Calculated properties

When Pt5S3Se5Te2 (space group P3m1) (biaxially strained by -3% in the (0001) plane, cell otherwise fixed) is calculated with r²SCAN+D3(BJ) (remark: without LO-TO splitting), the highest Γ-point phonon frequency is 326 cm⁻¹.